{"compound": "sodium fluoride (100)/krypton difluoride (112)", "method": "r2SCAN+rVV10", "work of separation per unit area [J/m²]": 0.133, "closest atomic contact across the interface [Å]": 2.45, "interfacial dipole energy [eV]": 0.0122}
{"compound": "Pmmn Cu3Al(100) on F-43m BP(110)", "method": "r2SCAN+rVV10 with HSE06 band edges", "remark": "this method failed a lab check: a barrier's change between two metals on one substrate", "φ_Bn [eV]": 1.23, "φ_Bp [eV]": 0.717}
{"compound": "Fm-3m Au(111) on Pnma CaTiO3(100)", "method": "r2SCAN+rVV10 with HSE06 band edges", "remark": "this method failed a lab check: a barrier's change between two metals on one substrate", "φ_Bn [eV]": 0.730, "φ_Bp [eV]": 3.20}
{"compound": "platinum (111)/palladium (111)", "method": "r2SCAN+rVV10", "work of separation per unit area [J/m²]": 4.04, "closest atomic contact across the interface [Å]": 2.75, "Φ(Pt) − Φ(Pd) [eV]": 0.548}
{"compound": "Pt2Ge/InGaAs2 (110) Schottky junction", "method": "r2SCAN with HSE06 band edges", "remark": "this method failed a lab check: a barrier's change between two contacts on one III–V crystal; this method failed a lab check: a barrier's change between two nitrides or other such compounds on Si or Ge", "φ_Bn [eV]": 0.0638, "φ_Bp [eV]": 0.455}
{"compound": "Te4O9 (0001)/hexagonal molybdenum disulfide (0001)", "method": "r2SCAN+rVV10", "work of separation per unit area [J/m²]": 0.288, "closest atomic contact across the interface [Å]": 3.12, "interfacial dipole energy [eV]": -0.0465}
{"compound": "4H-SiC/a-Al0.5Si0.5O0.7N0.7 interface", "method": "r2SCAN with hybrid band edges", "remark": "a learned potential made the glass", "hole barrier height [eV]": 1.28}
{"compound": "Sc3MgO", "space_group": "P63/mmc", "method": "r²SCAN", "energy released on reaction with solid magnesium [eV per Mg atom]": 0.03, "first-step magnesium uptake by weight of starting material [%]": 83.2}
{"compound": "strontium sulfide (100)/tetragonal germanium dioxide (100) heterostructure", "method": "r2SCAN+rVV10 with HSE06 band edges", "VBO (SrS − GeO2) [eV]": 1.34, "CBO (SrS − GeO2) [eV]": 1.01}
{"compound": "molybdenum diboride (01-12)/indium nitride (10-10)", "method": "r2SCAN+rVV10", "remark": "this method failed a lab check: work of separation", "work of separation per unit area [J/m²]": 3.08}
{"compound": "P213 RhSi(100) on P21/c HfO2(11-1)", "method": "r2SCAN+rVV10", "remark": "this method failed a lab check: work of separation", "work of separation per unit area [J/m²]": 1.17}
{"compound": "lanthanum niobate (010)/SiGe (110) heterostructure", "method": "r2SCAN+rVV10 with HSE06 band edges", "VBO (LaNbO4 − SiGe) [eV]": -4.38, "CBO (LaNbO4 − SiGe) [eV]": -0.126}
{"compound": "Fm-3m NaCl(100) on P4/nmm AgLaOS(102)", "method": "r2SCAN+rVV10", "work of separation per unit area [J/m²]": 0.670, "closest atomic contact across the interface [Å]": 2.27, "interfacial dipole energy [eV]": -0.590}
{"compound": "Si3Ge (110) [diamond structure (100)]/strontium stannate (010)", "method": "r2SCAN+rVV10", "work of separation per unit area [J/m²]": 2.97, "closest atomic contact across the interface [Å]": 1.68, "interfacial dipole energy [eV]": 0.877}
{"compound": "zirconium disulfide/platinum disulfide bilayer", "method": "r2SCAN+rVV10 with HSE06 band edges", "CBO (ZrS2 − PtS2) [eV]": -0.711}
{"compound": "zinc silicon nitride (120)/silver aluminate (11-20) heterostructure", "method": "r2SCAN+rVV10 with HSE06 band edges", "VBO (ZnSiN2 − AgAlO2) [eV]": 0.275, "CBO (ZnSiN2 − AgAlO2) [eV]": 2.28}